DFT results

r2SCAN+rVV10 run on orthorhombic CrMnSe2Br (space group #62) finished: net magnetic moment μ = 0.00 μB/atom
r2SCAN+U run on monoclinic CrSrF6 (space group #12) (remark: the magnetic order is undecided) finished: net magnetic moment μ = 0.25 μB/atom
DFT-PBE run on LaN2 (space group I4/mmm) finished: net magnetic moment μ = 0.00 μB/atom
DFT-r2SCAN run on NaCl-type CsI finished: net magnetic moment μ = 0.00 μB/atom
HSEsol run on Tl3InCl6 (space group P-1) finished: net magnetic moment μ = 0.00 μB/atom
DFT-PBE run on Eu2Lu4Zn3Al3 (space group I4/mmm) finished: net magnetic moment μ = 0.00 μB/atom
DFT-PBEsol run on KIr4O8 (space group I4/m) finished: net magnetic moment μ = 0.00 μB/atom
DFT-r2SCAN run on Rh2In11 (space group Pm) finished: net magnetic moment μ = 0.00 μB/atom
DFT-HSE06 run on tetragonal HgCsCl3 (space group #123) finished: net magnetic moment μ = 0.00 μB/atom
DFT-r2SCAN run on monoclinic Be5K2H12 (space group #8) finished: net magnetic moment μ = 0.00 μB/atom
DFT-PBE run on cubic Al4ScU (space group #216) finished: net magnetic moment μ = 0.00 μB/atom
DFT-r2SCAN run on Cs2NiAs2 (space group I4/mmm) (remark: the magnetic order is undecided) finished: net magnetic moment μ = 0.00 μB/atom
HSE06+D3 run on rhombohedral PbCsF3 finished: net magnetic moment μ = 0.00 μB/atom
HSEsol run on trigonal Au3TlS2 (space group #164) finished: net magnetic moment μ = 0.00 μB/atom
DFT-r2SCAN run on monoclinic AuLi3C4 (space group #12) finished: net magnetic moment μ = 0.00 μB/atom
DFT-r2SCAN run on Lu2Ti2O5Se2 (space group Cmmm) finished: net magnetic moment μ = 0.00 μB/atom